DFT results

HoAlGe (space group Cmcm) by DFT (r2SCAN) -> width of the photon-energy interval showing hyperbolic behaviour 0.00 eV, C* 3, CIE 1976 lightness (L*) 78, a* (redness/greenness) 3, b* color value (+ yellow, − blue) 0.0, minimum principal-axis plasma energy ħω_p,min 3.45 eV
Pb2P2Se6 (space group P21/c), temperature: 900, bands: hse06, carriers: electrons, doping: 19 by strained cells' stresses (r²SCAN+rVV10) -> input longitudinal modulus for the AMSET calculation 57 GPa
monoclinic ordered AgGaSe1.5S0.5 (space group C2, No. 5) by r²SCANh -> net spin moment 0.00 μ_B/atom
L12 MnPt3 (space group Pm-3m, No. 221) by DFT (r2SCAN) -> compression modulus 229 GPa